Computed values

Crystal & Symmetry & Case & Theory & Remark & Result \\
\hline
InGaZnO4 quenched into the amorphous state at 270 K ps⁻¹ & - & O atom (bonded to 1 In and 2 Ga; 2.85 Å from the defect) at an O vacancy (charge 0; the missing O was bonded to 1 In and 2 Ga; nearest metals Ga at 1.4 Å, Ga at 1.5 Å, In at 2.3 Å, In at 3.3 Å and In at 3.7 Å) & LAK on r²SCAN geometries & such values missed their lab check; a learned potential made the glass; includes a lasting rearrangement of the glass & ¹⁷O quadrupole coupling constant (C_Q) 4.37 MHz \\
clean C54-TiSi2(001) slab & - & surface Ti atom (bonded to 8 Si, and to Cl of the adsorbate; 0.1 Å above the adsorbate-free surface's top heavy atom) beside reacted Si2Cl6 (split into Cl2Si2 (on Si and Ti), 3 × Cl (on Ti) and Cl (on Si and Ti)), coverage 0.64 × 10¹⁴ cm⁻² & r²SCAN ΔSCF on r²SCAN+rVV10 geometries & its lab check passed, but had no case like this; the thin slab distorts; the surface is metastable, as it has a lower form; its calibration, in a metal, may not carry over; other products may be lower & Ti 2p3/2 core-level binding energy (CLBE, Fermi-level reference, aligned to one measured peak) 454.18 eV \\
thermal ALD of NiAl on Al/Ni-terminated NiAl(110) using Ni(CO)4 and then AlH(CH3)2 & - & doses: 10 Pa for 2 s then 100 Pa for 10 s, with 5 s purges & a mean-field microkinetic model on optB88-vdW//rev-vdW-DF2 (worse than guessing on published processes) & this model missed its lab check; growth from the precursor alone may be false; the model has no sink for the precursor's carbon, so any that stays limits growth; saturation is unsure, as dense layers rebuild the surface; unlimited, CVD-like growth from an endless supply of gas, off the film's composition, with solid C favoured & net Al growth per cycle at 100 °C 0.00 atoms/nm²; net Ni growth per cycle at 100 °C 5.0 atoms/nm² \\
clean Ru(0001) surface & - & surface Ru atom (bonded to 9 Ru, and to O of the adsorbate; level with the adsorbate-free surface's top heavy atom) beside reacted HCOOH (split into CHO2 (on Ru) and H (on Ru)), coverage 0.99 × 10¹⁴ cm⁻² & r²SCAN ΔSCF on r²SCAN+rVV10 geometries & other products may be lower & Ru 3d5/2 core-level binding energy (CLBE, Fermi-level reference, aligned to one measured peak) 279.84 eV; Ru 3d5/2 BE shift from the substrate signal -0.16 eV; Ru 3d5/2 XPS shift due to initial-state effects, measured from the substrate's own peak -0.09 eV; relaxation contribution to the Ru 3d5/2 chemical shift with respect to the substrate peak -0.07 eV \\
Ir(EtCp)(chd) adsorbed on Ir(211) precovered with 1.6 (EtCp) per nm² & - & 1.82 nm² cell, chd: 1,3-cyclohexadiene & rev-vdW-DF2 & - & minimum Ir(ads)-Ir(surf) bond distance 2.64 Å; nearest surface Ir distance from adsorbate C 2.11 Å; longest C–C bond in the adsorbed species 1.53 Å; maximum Ir–C bond distance in the adsorbate 2.33 Å \\
rutile TiO2 with 2 Ti replaced by Al and 1 oxygen vacancy in a supercell of 16 formula units & - & most stable structure found, monoclinic Cm, (110) film epitaxially constrained to IrO2, axes referred to ideal rutile with a ≤ b & r²SCAN+rVV10 & not checked against measurements; the rutile cell can't hold a distortion that may lower it; for one orientation of the dopants; undoped rutile TiO2 comes out much too soft; includes local shifts around the defects & average a-axis polar displacement of titanium atoms 0.045 Å; polar displacement parallel to b averaged over titanium sites 0.045 Å; average Ti polar off-centering along c 0.144 Å \\
SiCl3I adsorbed at the (011) face of PtSi with Si termination (axis convention b < a < c) & - & - & rev-vdW-DF2 & this method missed its lab check & E_ad (negative = bound) -0.48 eV; energy of formation from HCl(g), SiH4(g), HI(g) and H2(g) -3.48 eV \\
bare AlN (11-20) surface & - & neutral Ge atom on Al's site, cell area 1.07 nm² & RPBE//r²SCAN+rVV10 & r2SCAN+rVV10 missed its lab check; the reference has a trapped carrier, so it depends on that one's depth & segregation energy from the fifth atomic layer to the top atomic layer (negative if favourable) -2.24 eV; segregation energy from the fifth atomic layer to the second atomic layer (negative if favourable) -0.67 eV; segregation energy from the fifth atomic layer to the third atomic layer (negative if favourable) -0.48 eV; segregation energy from the fifth atomic layer to the fourth atomic layer (negative if favourable) -0.19 eV \\
substitutional defect Mo_Hf in an unsupported 1T-HfS2 sheet one monolayer thick & - & - & HSE06 & such sites, shapes and spins missed their lab check & M_tot (spin only, q = 0) 2 μ_B; nearest-neighbor Mo–S distance in charge state 0 2.46 Å; Mo Bader charge, charge state 0 1.62 e; M_tot (spin only, q = -1) 3 μ_B; nearest-neighbor Mo–S distance in charge state -1 2.53 Å; Mo Bader charge, charge state -1 1.42 e \\
amorphous TiO2 with 4.1 OH per nm² & - & reaction O-H* + MoO2Cl2 → O-MoO2Cl* + HCl at a full inhibitor layer of butylphosphonic acid (bound by BuPO3H2 + OH* → PC4H10O3* + H2O; 3.4 per nm²), 1.46 nm² cell & r²SCAN+rVV10 & not checked against measurements; one patch of a glass that a learned potential made; the separated products may be too high & net reaction energy with reactants and products at infinite separation 1.89 eV \\
gas-phase oxidative addition Ru(PhEt) + NH3 → RuH(PhEt)(NH2) & - & PhEt: ethylbenzene & transition-state theory with Eckart tunneling on PW6B95-D3(BJ)//ωB97X-D3(BJ) (ωB97X-V for some structures) & the same calculation in ωB97M-V missed its lab check on rates; needs a change of spin, so may be far slower; may be far slower at low pressure & log₁₀ k_∞ at 100 °C (triplet PES, k_∞ in cm³ molec⁻¹ s⁻¹) -15.2; log₁₀ k_∞ at 200 °C (triplet PES, k_∞ in cm³ molec⁻¹ s⁻¹) -14.8; log₁₀ k_∞ at 300 °C (triplet PES, k_∞ in cm³ molec⁻¹ s⁻¹) -14.5; log₁₀ k_∞ at 400 °C (triplet PES, k_∞ in cm³ molec⁻¹ s⁻¹) -14.2 \\
freestanding Hf0.5Zr0.5O2 membrane with (100) faces and 6 cation layers, derived from the polar oIII polymorph (Pca2_1) & - & polar axis: c, ordering: alternate Hf and Zr planes, adsorbate loading per face: 4 H2O per 26 Å² & r²SCAN+rVV10 & not checked against measurements; some molecules are loosely bound and turn easily; sensitive to the arrangement of H; the k-mesh can miss a band edge & bulk-referenced electron affinity (positive polarization face) 1.05 eV; bulk-based EA of the negatively polarized surface 1.32 eV \\
Al(CH3)2F adsorbed on Al-terminated Al3Ti(110) & - & - & r²SCAN+rVV10//rev-vdW-DF2 & the same calculation in rev-vdW-DF2 missed its lab check on binding energies; some starts fell apart, so it may be short-lived & Gibbs free energy change on adsorption (harmonic) at 200 °C and 10 Pa -0.22 eV; Gibbs free energy change on adsorption (harmonic) at 300 °C and 10 Pa 0.05 eV; Gibbs free energy change on adsorption (harmonic) at 400 °C and 10 Pa 0.32 eV \\
freestanding ZrO2 membrane with (110) faces and 8 cation layers, derived from the polar oIII polymorph (Pca2_1) & - & polar axis [001], NH occupying surface O sites at a coverage of 3 per 37 Å² on each face & r²SCAN+rVV10 & not checked against measurements; sensitive to the arrangement of H & mean metal–ligand bond distance ⟨d⟩ in metal layer 1 numbered from the termination with the higher vacuum level 2.108 Å; mean metal–ligand bond distance ⟨d⟩ in metal layer 2 numbered from the termination with the higher vacuum level 2.135 Å; mean metal–ligand bond distance ⟨d⟩ in metal layer 3 numbered from the termination with the higher vacuum level 2.159 Å; mean metal–ligand bond distance ⟨d⟩ in metal layer 4 numbered from the termination with the higher vacuum level 2.139 Å; mean metal–ligand bond distance ⟨d⟩ in metal layer 5 numbered from the termination with the higher vacuum level 2.138 Å; mean metal–ligand bond distance ⟨d⟩ in metal layer 6 numbered from the termination with the higher vacuum level 2.161 Å \\
SiO2 (amorphous, dried, strained and exposed Si, free OH: 1.4/nm²) & - & N atom (bonded to 3 C, and to Si of the surface) of intact adsorbed NEt3, coverage 0.69 × 10¹⁴ cm⁻² & r²SCAN ΔSCF on r²SCAN+rVV10 geometries & not checked against measurements; one small patch, and a learned potential made the glass; the surface is metastable, as it has a lower form & core-level N 1s binding-energy shift (relative to N bonded to 3 C in gaseous NEt3) 2.45 eV; initial-state part of the N 1s shift (relative to N bonded to 3 C in gaseous NEt3) 3.55 eV; final-state (screening) part of the N 1s shift (relative to N bonded to 3 C in gaseous NEt3) -1.10 eV \\
an adlayer of CoCp on Al/Co-terminated CoAl(110) & - & 1.6 nm² cell & RPBE//rev-vdW-DF2 & not checked against measurements; a forced packing, past saturation; may include the slab's own magnetism; the program warned about an electronic state & mean energy of formation per adsorbate from Co(s), CH4(g) and H2(g) at 5.0 per nm² 7.63 eV \\
cubic W & Im-3m & substrate-free layer, 0.9 nm thick, parallel to the (110) plane, 4 monolayers & r2SCAN & - & separation of atomic planes 1 and 2 from the top after relaxation 2.165 Å; separation of atomic planes 2 and 3 from the top after relaxation 2.262 Å; separation of atomic planes 3 and 4 from the top after relaxation 2.165 Å \\
one platinum atom on an unsupported, defect-free monolayer of 1H-WSe2 & - & - & r²SCAN+rVV10 & not checked against measurements & E_b for penetration through the sheet, from the landing site 2.46 eV \\
InF3(01-12) & - & reaction InH3* → In vacancy + InH3(g) at a top In atom (originally bonded to 6 F), 1.17 nm² cell & r²SCAN+rVV10 & not checked against measurements; a state may be metastable & desorption energy of the etching product 2.90 eV \\
gaseous Y(vinyl)Cl2⁻ & - & doublet, anion of: dichloro(vinyl)yttrium & ωB97X-D3(BJ) & - & distance from the yttrium centre to a ligand carbon atom 2.326 Å; distance from the yttrium centre to a ligand chlorine atom 2.526 Å; smallest C–Y–Cl valence angle 112 deg; largest ∠C–Y–Cl 113 deg; Cl–Y–Cl angle 113 deg \\
single gas-phase pair of neutral Sc and W atoms & - & lowest-lying state found, central collision (b = 0), energy in the centre-of-mass frame & scalar-relativistic CCSD(T) & not checked against measurements; lacks spin-orbit coupling, which matters here & r_min at 10 eV 1.497 Å; r_min at 30 eV 1.305 Å; r_min at 100 eV 1.060 Å \\
(2×1)-reconstructed Si(100) surface with each dimer capped by one OH and one H and all OH on the same side of the row & - & band of the antisymmetric deformation of CH3 bonded to N (the higher in wavenumber of 2 such; 3 modes per cell) at the reacting site after the step O-H* + Hf(NEtMe)4 → O-Hf(NEtMe)3* + HNEtMe, 1.2 nm² surface cell & r²SCAN+rVV10 & the product may have lower forms & harmonic freq. (intensity-weighted avg.) 1501 cm-1; harmonic freq. (deuterated, H → D) 1083 cm-1 \\
the reaction Ru(acac)2(CO)2* → Ru(CH3C(O)CC(CH3)O)(acac)(CO)2* + H* on Al-terminated RuAl(100) precovered with 1.9 acac per nm² & - & 1.61 nm² cell, acac: acetylacetonate & r²SCAN+rVV10//rev-vdW-DF2 & the same calculation in rev-vdW-DF2 missed its lab check on clean surfaces' barriers; the barrier may be too high, as the path starts above the reactants' lowest state; the clean surface was searched harder than the layer & transition-state energy relative to that on the clean surface, both referenced to the gas phase 0.70 eV \\
gaseous GaMe2(OAc)⁻ & - & doublet, rearranged, anion of: (acetato)dimethylgallium & ωB97X-D3(BJ) & the ion is at best metastable & Ga-C distance (min.) 2.014 Å; Ga-O distance (min.) 1.960 Å \\
an isolated pair of neutral Te and Xe atoms & - & lowest electronic state found, head-on collision, by centre-of-mass energy & scalar-relativistic PBE0 & not checked against measurements & r_min at 1 eV 2.584 Å; r_min at 3 eV 2.257 Å; r_min at 10 eV 1.951 Å; r_min at 30 eV 1.658 Å; r_min at 100 eV 1.318 Å; r_min at 300 eV 1.026 Å \\
beta-Si3N4 & P63/m & interstitial C, charge 0, spin 1, about Cs symmetry, nucleus: N with 1 C at 1.40 Å, part of the defect and with the most spin & DD-PBE0 on HSE06 geometries & - & a_iso(¹⁴N) 17.3 MHz; ¹⁴N dipolar HFCC A_dip (A∥ = A_iso + 2A_dip) -20.4 MHz; quadrupolar coupling constant C_Q for nitrogen-14 -1.82 MHz; atomic spin population (Voronoi partitioning) 1.505 electrons \\
gas-phase ion-pair process e⁻ + B(GeH3)Cl2 → BCl2⁺ + GeH3⁻ + e⁻ & - & - & CCSD(T)//ωB97X-D3(BJ) & not checked against measurements & thermochemical onset at 0 K 9.22 eV \\
the gas-phase dissociative ionization e⁻ + AlMe(acac) → Al(acac)⁺ + CH3 + 2 e⁻ & - & acac: acetylacetonato & r²SCAN-D4//ωB97X-D3(BJ) & not checked against measurements & thermochemical onset at 0 K 8.55 eV \\
4-atom aluminum cluster adsorbed on θ-TaN(0001) whose next N sites are all filled by NH & - & - & PBEsol & an idealized termination; the same calculation in r2SCAN+rVV10 missed its lab check; reactions weren't searched for, so a lower one may exist & energy of the surface-bond-breaking configuration relative to the lowest-energy intact configuration -2.00 eV \\
CdI2-type HfTe2 & - & r²SCAN geometry & LAK & without dispersion, so weakly bound layers or chains may lie too far apart; its Fermi surface is small, so slight doping could change this greatly; it has a gap, or nearly one, in some functional, so may be no metal; the lattice has imaginary phonons at 295 K in one or more functionals & resistivity–mean free path product for transport along a, constant-λ approximation 390 ×10⁻¹⁶ Ω m²; product of bulk resistivity and electron mean free path for current along c, with constant mean free path 2070 ×10⁻¹⁶ Ω m²; ρλ (constant λ, from direction-averaged σ) 534 ×10⁻¹⁶ Ω m² \\
layered hexagonal (held flat) GaN with Gd on 50% of the cation sites & - & stress-free, one quasi-random Ga24Gd24N48 cell & r2SCAN & not checked against measurements & unit-cell parameter a 3.696 Å; unit-cell parameter c 4.984 Å \\
substitutional aluminum on an ruthenium site in a-Ru80P20 & - & averaged over sites & r2SCAN & not checked against measurements; a learned potential made the glass & substitution energy with bulk Al and bulk Ru as reference states -1.30 eV \\